Calculations on AlScTe2 (space group P-6m2) (m/n superlattice, m = 2, n = 2) with DFT-HSE06 yield a mean atomic volume of 27.0 Å³/atom.
With DFT-HSE06, we obtain for ordered CsBa0.5Sr0.5Sb (space group Pccm) (m/n superlattice, m = 1, n = 1) an electron band mass of 0.25 m_0.
Calculations on ZrVPt4Ga2 (space group P-6m2) (1 + 1 superlattice) with mBEEF (remark: doubtful: it includes the strain energy of another functional's geometry) yield a ΔHf of -0.89 eV/atom.
With DFT-HSE06, we obtain for ZrSe2 (space group R-3m) a calculated bandgap energy of 0.98 eV. In the lab, ZrSe2 (1T, P-3m1) shows a band gap of 1.1 eV.
With mBEEF, we obtain for GeNdPt2Si (space group I4mm) (m/n superlattice, m = 1, n = 1) (remark: doubtful: the cell isn't fully relaxed) a ΔHf of -0.87 eV/atom.
With DFT-PBEsol, we obtain for NiP2U (space group P4/nmm) a net magnetic moment μ of 0.27 μB/atom.
Calculations on ordered Hf2Zr0.5Ti0.5N (space group Cmmm) (m/n superlattice, m = 2, n = 2) with DFT-PBEsol yield a ΔHf of -0.99 eV/atom.
With r2SCAN+SOC, we obtain for SSeV (space group P3m1) (m/n superlattice, m = 3, n = 3) an average DOS within approximately ±0.4 eV of the Fermi level of 0.537 states/eV per atom, a max. atomic spin moment ms of 1.186 Bohr magnetons and a largest magnitude of the atomic orbital moment μL of 0.023 Bohr magnetons.